- hexagonal boron nitride, Mg–B complex (Mg(B)–B(N)), -1 charge state, lattice parameters fixed at experimental values: r²SCAN (remark: such values missed their lab check) N 1s binding energy shift from the defect-free crystal in the initial-state approximation, for one atom 2.0 Å from the defect centre (lower value of 2 site types at this distance) -2.66 eV, N 1s BE shift vs. defect-free bulk in the initial-state approximation (single atom 2.0 Å from the defect centre, higher-valued of 2 environments at this distance) -2.56 eV, N 1s binding energy shift from the defect-free crystal in the initial-state approximation, for one atom 3.2 Å from the defect centre (lower value of 2 site types at this distance) -1.33 eV, mean N 1s BE shift vs. defect-free bulk in the initial-state approximation (2 atoms 3.2 Å from the defect centre, higher-valued of 2 groups at this distance) -0.55 eV, initial-state N 1s core-level binding energy shift relative to the pristine crystal for an atom 3.3 Å from the defect center 0.53 eV, initial-state N 1s core-level binding energy shift relative to the pristine crystal for an atom 3.9 Å from the defect center -1.46 eV
- AlN (aluminum nitride), Zr–Ga complex (Zr(Al)–Ga(Al)), defect charge of +1: r²SCAN (remark: such values missed their lab check) initial-state N 1s core-level binding energy shift relative to the pristine crystal for an atom 1.2 Å from the defect center 1.03 eV, initial-state N 1s core-level binding energy shift relative to the pristine crystal for an atom 2.1 Å from the defect center 0.74 eV, N 1s core-electron binding energy shift ΔCEBE referenced to defect-free bulk (initial-state model, mean of 2 atoms at a distance of 2.5 Å from the defect centre) 0.68 eV, N 1s core-electron binding energy shift ΔCEBE referenced to defect-free bulk (initial-state model, mean of 2 atoms at a distance of 3.2 Å from the defect centre) 0.73 eV, initial-state N 1s core-level binding energy shift relative to the pristine crystal for an atom 3.4 Å from the defect center 0.60 eV, initial-state N 1s core-level binding energy shift relative to the pristine crystal for an atom 4.3 Å from the defect center 0.91 eV